Task: estimate the HSE06-D3(BJ)//r2SCAN+rVV10 result for the ligand transfer F* + AlCl(CH3)2 → Cl* + AlF(CH3)2, which hands Cl to a top Ni atom (originally bonded to 5 F) on NiF<sub>2</sub>(110) facet (1.20 nm^2 surface supercell) (remark: not checked against measurements).
Answer: energy of the deepest well located, relative to the separated reactants -2.70 eV

Q: What does r2SCAN + T-matrix and Boltzmann transport give for the point defect Au<sub>Hf</sub> in m-HfO<sub>2</sub> (charge -3, off-site Au (interstitial–vacancy-like), no free-carrier scattering, 1×10²⁰ cm⁻³, a < b < c) (remark: this method missed its lab check on dopants that give free carriers; the defect's scattering is probably a little low; the host's anharmonic force constants fit less well than usual)?
A: The κ<sub>ph</sub> (∥ a, 300 K) is 8.28 W/(m·K), the b-axis lattice thermal conductivity κ<sub>lat</sub> at room temperature is 8.93 W/(m·K) and the lattice thermal conductivity perpendicular to the ab plane at room temperature is 7.14 W/(m·K).

Q: What does PBEsol ΔSCF on r2SCAN geometries give for an O atom (bonded to 2 Hf at 2.02 to 2.06 Å and 1 Mg at 2.06 Å; bonded to the added Mg; 4.5 Å into the monoclinic HfO2(010) from the electrode's outer plane) at Mg on Hf's site (3.2 Å into the monoclinic HfO2(010) from the electrode's outer plane) in a stack of monoclinic HfO<sub>2</sub>(010) film with Mo(110) top and bottom electrodes and 5.6 × 10¹⁴ cm⁻² of extra oxygen (remark: atoms' shifts narrowly missed their lab check; one small model of the interface; the oxide's binding energies are probably too high)?
A: The O 1s BE (vs. E<sub>F</sub>, calibrated to one measured line) is 530.43 eV.

Q: What does rev-vdW-DF2 give for the reaction AlH(CH3)2* → Al(CH3)2* + H* on Al-terminated γ-TiAl(110) precovered with 3.7 CH3CH(CH3)O per nm² (cell cross-section 1.37 nm^2) (remark: this method missed its lab check on clean surfaces' barriers; an adsorbed state may be short-lived; the layer rearranges into a higher form than its reference, and a lower one may exist; the search may have missed a lower arrangement of the layer; the barrier may be far too high, as the top wasn't joined to the reactant; no saddle, as the path falls straight to the products; further bonds break past the saddle)?
A: The energy of the highest point on the proposed path relative to the adsorbed reactant is 0.54 eV.

Task: estimate the rev-vdW-DF2 result for the splitting of adsorbed CH<sub>4</sub> into adsorbed CH<sub>3</sub> and one hydrogen adatom on Si-terminated NbSi<sub>2</sub>(10-12) with silicon predeposited at an areal density of 15.6 atoms/nm² (cell cross-section 1.53 nm^2) (remark: this method missed its lab check on clean surfaces' barriers; an adsorbed state may be short-lived; the layer has a lower arrangement that the search missed; the layer is metastable).
Answer: E<sub>TS</sub> − E<sub>IS</sub>, with the adsorbed reactant as initial state 1.94 eV

Task: estimate the transition-state theory on HSE06-D3(BJ)//r2SCAN+rVV10 with a ωB97M-V cluster correction result for the reaction GeH3SiH3(g) + H* → GeH3* + SiH4(g) (exchange with a surface group; the molecule's Ge atom gives one of its own H atoms to the leaving group, and takes the surface's) at a surface Ge atom next to Si on H/Si(001)-(2×1) surface (slab area 2.36 nm² per cell) (remark: not checked against measurements).
Answer: log_10 r for barrier crossing from the gas phase (r in s⁻¹ per unoccupied site, p = 1 Torr, T = 400 °C) -5.8, log_10 r for barrier crossing from the gas phase (r in s⁻¹ per unoccupied site, p = 1 Torr, T = 600 °C) -3.7, log_10 r for barrier crossing from the gas phase (r in s⁻¹ per unoccupied site, p = 1 Torr, T = 800 °C) -2.3, log_10 r for barrier crossing from the gas phase (r in s⁻¹ per unoccupied site, p = 1 Torr, T = 1000 °C) -1.4, decadic logarithm of the unimolecular rate constant (s⁻¹) for reaction of the adsorbed complex at 400 °C 1.9 and decadic logarithm of the unimolecular rate constant (s⁻¹) for reaction of the adsorbed complex at 600 °C 4.6

Q: What does r2SCAN+rVV10 give for the reaction C2H5* + H* → C2H6(g) (recombinative desorption) at two bonded surface atoms (In-C2H5 and As-H) on otherwise bare InAs(110) (periodic surface cell, 1.57 nm²)?
A: The TS distance between the C and H atoms that become bonded is 1.64 Å, the TS bond length of the In–C bond that is cleaved is 2.36 Å, the TS bond length of the As–H bond that is cleaved is 1.81 Å and the lower bound on the magnitude of the imaginary frequency at the transition state is 1174 cm⁻¹.

Task: estimate the r²SCAN result for an O atom (bonded to 2 In and 2 Zn; 3.00 Å from the defect) at an O vacancy holding one H (charge +1; as H on metal; the missing O was bonded to 5 Zn; nearest metals Zn at 1.9 Å, Zn at 2.0 Å, Zn at 2.1 Å, Zn at 2.4 Å and Zn at 2.5 Å) in amorphous In-Zn-O with In:Zn = 1:2 (remark: such values missed their lab check; a learned potential made the glass).
Answer: ¹⁷O quadrupole coupling constant (C_Q) -3.12 MHz and EFG asymmetry parameter η 0.87

Q: What does HSE06 on r2SCAN geometries give for an O atom (bonded to 1 In and 2 Ga at 1.81 to 2.09 Å) in a-In–Ga–Zn–O with cation ratio In:Ga:Zn = 2:3:1 (defect-free, melt-quenched sample 6) (remark: such values missed their lab check; a learned potential made the glass)?
A: The ¹⁷O quadrupole coupling constant (C_Q) is 4.68 MHz.

Q: What does r2SCAN+rVV10 give for Sn-doped polar orthorhombic ZrO<sub>2</sub> (Pca2₁) with Sn on 6.25% of cation sites (epitaxially strained to the (001) plane of the polar phase at +2% biaxial strain, in its own lowest-energy orientation, single Zr<sub>30</sub>Sn<sub>2</sub>O<sub>64</sub> SQS) (remark: not checked against measurements)?
A: The ΔE vs. polar Pca21 film is -12.0 meV per formula unit.

Task: estimate the r2SCAN+rVV10 result for a free-standing (0001) film of 2 cation layers cut from wurtzite (P63mc) AlN (2×2 cell, with 3 × (OH⁻ added on the positive face and H⁺ added on the negative face) per 33 Å² cell) (remark: not checked against measurements; it may have no barrier to the lower form; only metastable).
Answer: mean bond distance from N to its 4 nearest-neighbor cations at the surface the polarization points toward 1.90 Å, average Bader charge on N atoms bonded to 4 cations at the positively polarized surface -2.39 e, mean bond length ⟨d⟩ between OH and its 1 cation neighbour on the face with positive bound charge 1.76 Å, mean Bader charge of OH ligands bound to 1 cation on the face at the positive end of the polarization -0.82 e, avg. OH–cation bond length (CN 2, positive polar face) 1.90 Å and average Bader charge of OH coordinated to 2 cations on the positively polarized surface -0.87 e

Task: estimate the r2SCAN+rVV10 result for RuCp2 adsorbed on InP(100)-(2×2), ending in P dimers with one H each (undissociated, 0.72 molecules/nm²) (remark: not checked against measurements).
Answer: electronic adsorption energy ΔE<sub>ads</sub>, exothermic negative -0.66 eV